DFT results

HSE gives a pair made of S replacing O and S replacing O (S(O)–S(O)) in α-quartz SiO2 (P3221) (charge +1, spin 1/2, about C2 symmetry, nucleus: S with 2 Si at 2.13 to 2.15 Å, part of the defect and with the most spin, mean of 2 alike) (remark: the isotropic part lacks core polarization) an isotropic ³³S hyperfine coupling a of 64.8 MHz and an axial ³³S hyperfine coupling b (A∥ = a + 2b) of 46.7 MHz.